Computed values

crystal & symmetry & case & theory & Ru IS vs. Ru metal [mm/s] & Ru quadrupole coupling constant [mm/s] & principal EFG component V$_{zz}$ at the Ru site [×10²¹ V/m²] & EFG asymmetry parameter η at the Ru site \\
\hline
La$_2$RuGa & P2$_1$/m & Mössbauer hyperfine parameters of 99Ru & DFT (r2SCAN) & -0.03 & -0.68 & -8.84 & 0.73 \\
Sc2RuGe2 & C2/m & 99Ru Mössbauer spectrum & DFT (r2SCAN) & -0.34 & 0.39 & 5.04 & 0.67 \\
La$_6$RuPt$_2$ & P2$_1$/c & Mössbauer hyperfine parameters of 99Ru & DFT (r2SCAN) & 0.46 & 0.17 & 2.19 & 0.76 \\
Ru$_2$VIn & P4/mmm & Mössbauer hyperfine parameters of 99Ru & DFT (r2SCAN) & -0.29 & -0.04 & -0.51 & 0.00 \\
LaRu2Sn2 & I4/mmm & 99Ru Mössbauer spectrum & DFT (r2SCAN) & -0.59 & 0.12 & 1.60 & 0.00 \\
YScRuPt & P4mm & Mössbauer hyperfine parameters of 99Ru & DFT (r2SCAN) & -0.16 & 0.20 & 2.53 & 0.00 \\
KNaRuF6 & P-31c & 99Ru Mössbauer spectrum & DFT (r2SCAN) & -0.33 & 1.98 & 25.6 & 0.06 \\
Ta3Cr2Ru & P4/mmm & 99Ru Mössbauer spectrum & DFT (r2SCAN) & 0.01 & -0.26 & -3.33 & 0.00 \\